{"compound": "Sc6SiSe5", "space_group": "C2/m", "method": "r²SCAN", "density [g/cm³]": 4.67, "energy above competing phases [meV/atom]": -7, "cohesive energy [eV/atom]": 5.16, "states at Fermi level [per eV per atom]": 0.50}
{"compound": "L10 NiFe", "space_group": "P4/mmm", "method": "r²SCAN", "density [g/cm³]": 8.52, "energy above competing phases [meV/atom]": -8, "cohesive energy [eV/atom]": 4.76, "states at Fermi level [per eV per atom]": 0.61, "measured": "NiFe (tetrataenite, P4/mmm): density 8.28 g/cm³"}
{"compound": "ordered YMg0.5Zn1.5", "space_group": "P-3m1", "method": "r²SCAN", "density [g/cm³]": 5.32, "energy above competing phases [meV/atom]": 33, "cohesive energy [eV/atom]": 2.75, "states at Fermi level [per eV per atom]": 0.54}
{"compound": "ZrNb2Pd9", "space_group": "I4/mmm", "method": "r²SCAN", "density [g/cm³]": 10.99, "energy above competing phases [meV/atom]": 17, "cohesive energy [eV/atom]": 5.18, "states at Fermi level [per eV per atom]": 0.36}
{"compound": "AlCrFe2", "space_group": "F-43m", "method": "r²SCAN", "density [g/cm³]": 6.27, "energy above competing phases [meV/atom]": 136, "cohesive energy [eV/atom]": 4.14, "states at Fermi level [per eV per atom]": 0.84}
{"compound": "Ti3Cr5Li4O16", "space_group": "Cm", "method": "r2SCAN+U", "density [g/cm³]": 4.13, "energy above competing phases [meV/atom]": 31}
{"compound": "BiBa2", "space_group": "I4/mmm", "method": "r2SCAN+rVV10", "density [g/cm³]": 6.02, "energy above competing phases [meV/atom]": 21, "cohesive energy [eV/atom]": 3.33, "states at Fermi level [per eV per atom]": 0.41}
{"compound": "W4SrO12", "space_group": "Im-3m", "method": "r²SCAN", "density [g/cm³]": 7.43, "energy above competing phases [meV/atom]": 13, "cohesive energy [eV/atom]": 6.47, "states at Fermi level [per eV per atom]": 0.16}